Computed values

With PBEsol, we obtain for FeCo₂Ga (Fm3̄m, #225) (+1.6% biaxial strain in the (001) plane) a net magnetic moment μ of 1.25 μB/atom. When unstrained FeCo2Ga (Fm-3m) is measured, the saturation moment per atom is 1.3 μB (low temperature compared to Tc, SQUID magnetometry).
Calculations on rhombohedral indium oxide (-3% uniaxial strain along [1-100]) with HSE06 yield an a-axis lattice constant of 5.393 Å, a c lattice constant of 14.73 Å, a crystal density of 7.303 g/cm3, an average nearest-neighbour interatomic distance of 2.112 Å, a shortest In nearest-neighbour distance of 2.112 Å and a maximum distance from In to its first-shell neighbors of 2.270 Å. In experiments on unstrained In2O3 (corundum type, R-3c), a = 5.49, c = 14.52 Å. In experiments on unstrained In2O3 (rhombohedral, R-3c), the density is 7.31 g/cm³.
Calculations on Mn₂AlGa (P4/mmm, #123) with SevenNet-0 (machine-learned potential) yield a cell volume per atom of 13.2 Å³/atom.
Calculations on YAu2Zn5 (Immm) (+1.5% biaxial strain in the (001) plane) with PBEsol yield a computed bandgap of 0.00 eV.
With PBEsol, we obtain for KGaBr₆ (P1, #1) (-2% uniaxial strain along [001]) (remark: doubtful) a direction-averaged hole mass m_h (harmonic mean) of 2.535 m0.
With WC, we obtain for Au₂In (P6₃/mmc, #194) a DOS within ~0.2 eV of E_F of 0.270 states/eV per atom.
Calculations on Sc₅Co₄Ga (P4/mmm, #123) with SevenNet-l3i5 (machine-learned potential) (remark: without LO-TO splitting) yield a top zone-centre optical mode of 288 cm^-1.
With PET-OMAD-S (machine-learned potential), we obtain for PtPdZnGa (P4mm, #99) a modulus of rigidity (Hill average) of 48.02 GPa, a Hill Young's modulus E_H of 131.3 GPa, a single-crystal elastic constant C11 of 237.4 GPa, a single-crystal elastic constant C12 of 118.8 GPa, a single-crystal elastic constant C13 of 145.9 GPa and a single-crystal elastic constant C33 of 191.9 GPa.
Calculations on Li3MgIr4Zn4 (Cm) with SevenNet-l3i5 (machine-learned potential) yield a cell volume per atom of 14.1 Å³/atom.
Calculations on La₂AgGa (Fm3̄m, #225) with r²SCAN yield a crystal density of 6.860 g/cm3, an average nearest-neighbour interatomic distance of 3.296 Å, an a-axis lattice constant of 7.611 Å and an average Ga-site bond length (8 nearest neighbors) of 3.296 Å.
Calculations on Sr₃Hf₂S₇ (I4/mmm, #139) with PET-OMat-S (machine-learned potential) yield a cell volume per atom of 25.3 Å³/atom.
With PET-OMat-S (machine-learned potential), we obtain for Ni₃Al₅ (C2/m, #12) a lowest optical phonon frequency at Γ (imaginary shown as negative) of 104.4 cm^-1.